At the r2SCAN level, Ge31Si [I-43m, no. 217] shows a formation enthalpy of 0.00 eV atom⁻¹. At the r2SCAN+rVV10 level, NaCaHgBi [F-43m, no. 216] shows a formation enthalpy of -0.67 eV atom⁻¹. At the r2SCAN level, LiNi3B2 [P6_222, no. 180] shows a formation enthalpy of -0.35 eV atom⁻¹. At the r2SCAN+rVV10 level, ordered CuSe0.5S1.5 [P2_1, no. 4] shows a formation enthalpy of -0.18 eV atom⁻¹. According to r2SCAN, MnAu [P4/mmm] has a formation enthalpy of -0.35 eV atom⁻¹. At the r2SCAN level, Ag2Sn2Ge3P6 [I-42m, no. 121] shows a formation enthalpy of -0.03 eV atom⁻¹. According to HSE06+D3, SmInS3 [Pnma] has a formation enthalpy of -1.56 eV atom⁻¹. At the PBEsol level, Ca2AgN [Cmcm, no. 63] shows a formation enthalpy of -0.66 eV atom⁻¹. At the r2SCAN level, Rh13Ag3In14 [P-3m1, no. 164] shows a formation enthalpy of -0.44 eV atom⁻¹. According to r2SCAN, ZrGe2 [Cmcm] has a formation enthalpy of -0.63 eV atom⁻¹. According to r2SCAN, Sc2O [P4_2/mnm, no. 136] has a formation enthalpy of -2.08 eV atom⁻¹. According to PBEsol, Cr3TcB8 [Pm] has a formation enthalpy of -0.44 eV atom⁻¹. At the r2SCAN level, LiGe [Cmcm, no. 63] shows a formation enthalpy of -0.24 eV atom⁻¹. At the r2SCAN level, KCu4Se3 [P4/mmm, no. 123] shows a formation enthalpy of -0.45 eV atom⁻¹. At the optB86b-vdW level, K2Pt3HfS6 [R-3m] shows a formation enthalpy of -0.96 eV atom⁻¹. At the r2SCAN+rVV10 level, ordered Cd0.5Zn0.5Br2 [I4_1cd, no. 110] shows a formation enthalpy of -0.98 eV atom⁻¹.